Ta3W2N5 [Amm2, no. 38], neutral V(N) (site 1 of 5), pure-element reservoirs, 50-atom supercell
functional: DFT-HSE06
remark: doubtful: it includes the strain energy of another functional's geometry
defect formation energy: 1.87 eV

PtTe [R-3m, no. 166], Se(Te), 1/26 substitution
functional: HISS
density of states within about 0.4 eV of the Fermi energy: 0.347 states/eV per atom

TiRuIrSn [I-4m2, no. 119], neutral Ru(Ti), simulation box of 32 atoms
functional: optB88-vdW
density of states within about 0.4 eV of the Fermi energy: 0.418 states/eV per atom

Ti2InN MAX phase, H(N), 1/8 substitution
functional: SG4
density of states within about 0.4 eV of the Fermi energy: 0.579 states/eV per atom

CaMgAgGa [F-43m], Li substituting for Ag, 1 in 8
functional: r²SCAN+SOC
density of states within about 0.4 eV of the Fermi energy: 0.421 states/eV per atom

BaRh2GeP, (100) surface slab, ≈8 Å thick, Rh → Ir substitution at the outermost Rh sites
functional: DFT-r2SCAN
density of states within about 0.2 eV of the Fermi energy: 0.549 states/eV per atom

Cd3ZnSTe3 (11-20) [R3m, no. 160], 4.4 Å thick layer
functional: DFT (LDA)
remark: doubtful: it includes the strain energy of another functional's geometry
E_surf: 0.34 J/m^2

La2NiGa10 [I4/mmm], (101) surface, 8.5 Å film
functional: DFT-r2SCAN
work function φ: 4.16 eV

IrRh2CoAl4 (11-20) [R-3m, no. 166], 6.2 Å thick layer
functional: DFT-PBEsol
magnetization M: 0.07 μ_B/atom

La2Cu3MnGe4 [C222, no. 21], Sb(Ge) (site 1 of 3), 1/12 substitution
functional: DFT-PBEsol
substitutional energy: 0.35 eV

ordered Ge0.125Si0.875 [C2/m, no. 12]
functional: PET-OMat-S (machine-learned potential)
remark: doubtful
cell volume per atom: 22.2 Å3/atom

HfSHBr [R3m, no. 160], two-dimensional crystal, 1-layer-thick film
functional: r²SCAN+D3(BJ)
hole eff. mass (directional harmonic avg.): 0.593 m₀

Fe2PtPdNi2 [P4/mmm], (110) surface, 5.6 Å film
functional: HISS
remark: doubtful
spin polarisation near the Fermi level: -16.94 %

Ag3TeSe3Br [R3m, no. 160]
functional: DFT-r2SCAN
calculated widest DOS gap near the Fermi level EF: 1.065 eV
calculated HOMO-LUMO gap: 1.065 eV

Pd13In3 [Amm2, no. 38], neutral V(Pd) (site 2 of 7), 32-atom cell, Pd-rich growth conditions
functional: MACE-MPA-0 (machine-learned potential)
defect formation energy: 1.22 eV

MgZr2Sn [I4/mmm]
functional: DFT-PBEsol
formation enthalpy: -0.37 eV/atom